DFT results

Task: estimate the PET-OMat-S (machine-learned potential) result for MgZrIrIn [No. 216] (-1.5% biaxial strain in the (001) plane).
Answer: strain energy per atom 2.800 meV/atom and mean biaxial stress (tension positive) -1.578 GPa

Task: estimate the r²SCAN result for SiSe2O6 [No. 14].
Answer: mean Si–neighbor distance (6 nearest neighbors) 1.784 angstrom